First-principles data

PET-MAD-S 1.6+D3(BJ) (machine-learned potential) gives S1 Se1 Sn1 in P-3m1 (+1% biaxial strain in the (0001) plane) a ΔE vs. the undeformed cell of 2.199 meV atom⁻¹ and an average of the two in-plane principal stresses (tension taken as positive) of 1.411 GPa. PET-OMAD-S+D3(BJ) (machine-learned potential) predicts that zirconium tetraiodide in P2/c (+1.2% uniaxial strain along [100]) has a ΔE vs. the undeformed cell of 0.392 meV atom⁻¹ and a tension-positive uniaxial stress of 0.297 GPa. PW91 gives As1 B2 Sb1 in P3m1 (-2.4% biaxial strain in the (0001) plane, other dimensions held) a ΔE vs. the undeformed cell of 17.94 meV atom⁻¹ and an average of the two in-plane principal stresses (tension taken as positive) of -7.615 GPa. DFT-PBEsol gives LaBiAl2O6 in P42/mcm (+0.5% uniaxial strain along [100]) a ΔE vs. the undeformed cell of 0.204 meV atom⁻¹ and a tension-positive uniaxial stress of 1.508 GPa. DFT-PBE gives PZO in P4mm (+1.5% biaxial strain in the (100) plane, other dimensions held) a ΔE vs. the undeformed cell of 4.509 meV atom⁻¹ and an average of the two in-plane principal stresses (tension taken as positive) of 3.395 GPa. PET-MAD-S 1.6 (machine-learned potential) gives ordered Zr0.5Ti0.5N in P4/mmm (-1.5% uniaxial strain along [001]) a ΔE vs. the undeformed cell of 4.209 meV atom⁻¹ and a tension-positive uniaxial stress of -8.147 GPa. DFT-PBEsol predicts that In3Ga in Cmmm (-4.5% biaxial strain in the (100) plane) (remark: doubtful) has a ΔE vs. the undeformed cell of 18.33 meV atom⁻¹. MACE-MPA-0 (machine-learned potential) predicts that Hf1 O6 Sn1 Zn2 in R3 (+1.6% biaxial strain in the (11-20) plane, other dimensions held) has a ΔE vs. the undeformed cell of 6.084 meV atom⁻¹ and an average of the two in-plane principal stresses (tension taken as positive) of 5.139 GPa. r2SCAN+D3(BJ) gives F2 H4 N2 Sn1 in C2/m (+1.5% shear strain between [001] and [010]) a ΔE vs. the undeformed cell of 0.041 meV atom⁻¹ and a shear stress component of 0.117 GPa. PET-OMat-S (machine-learned potential) gives Co1 Ni1 Si4 in R-3m (+2% biaxial strain in the (0001) plane, other dimensions held) a ΔE vs. the undeformed cell of 10.12 meV atom⁻¹ and an average of the two in-plane principal stresses (tension taken as positive) of 6.127 GPa. DFT (LDA) predicts that Pb1 Se1 Sn4 Te4 in I4/mmm (+1% biaxial strain in the (001) plane) has a ΔE vs. the undeformed cell of 2.589 meV atom⁻¹ and an average of the two in-plane principal stresses (tension taken as positive) of 1.350 GPa. DFT-PBEsol predicts that ordered Ge0.5Si0.5O2 in Cmmm (+2% uniaxial strain along [001], other dimensions held) has a ΔE vs. the undeformed cell of 6.208 meV atom⁻¹ and a tension-positive uniaxial stress of 11.61 GPa. PET-MAD-S 1.6 (machine-learned potential) predicts that Co1 Ge6 Ni1 Ru1 in P3m1 (+1.8% shear strain between [1-100] and [0001]) has a ΔE vs. the undeformed cell of 0.523 meV atom⁻¹ and a shear stress component of 0.621 GPa. PET-MAD-S 1.6 (machine-learned potential) predicts that As2 Cu3 I2 Ta1 in Cmm2 (-1.5% biaxial strain in the (010) plane) has a ΔE vs. the undeformed cell of 2.424 meV atom⁻¹ and an average of the two in-plane principal stresses (tension taken as positive) of -1.042 GPa. DFT-PBE gives alpha-quartz silica (+2% biaxial strain in the (0001) plane) a ΔE vs. the undeformed cell of 2.015 meV atom⁻¹ and an average of the two in-plane principal stresses (tension taken as positive) of 1.545 GPa. PET-OMAD-S (machine-learned potential) gives Ag1 Al2 Cu1 in P2/m (+2.4% biaxial strain in the (001) plane, other dimensions held) a ΔE vs. the undeformed cell of 11.17 meV atom⁻¹ and an average of the two in-plane principal stresses (tension taken as positive) of 4.606 GPa.